DFT results

| crystal | case | theory | remark | spin-up minus spin-down s-electron count in the atomic PAW sphere [electrons] | p contribution to the atom's net spin in its projector augmented-wave (PAW) sphere [electrons] | atomic d spin population ρ_d within the PAW radius [electrons] |
|---|---|---|---|---|---|---|
| InGaZnO4 (amorphous, low density, 4.75 g/cm³) | Zn atom (neighbours O at 1.89, 1.92, 1.99 and 2.14 Å; nearest metal Zn at 2.73 Å; 2.5 Å from the defect) at an O vacancy holding two H (charge +1; as two H on metals; the missing O was bonded to 1 In and 3 Zn; nearest metals Zn at 1.8 Å, In at 2.0 Å, Zn at 2.1 Å, Zn at 3.0 Å and Zn at 3.1 Å) | HSE06 on r2SCAN geometries | a learned potential made the glass; the structure isn't a minimum in HSE06; this form is never the stable one in HSE06 | -0.002 | -0.003 | 0.004 |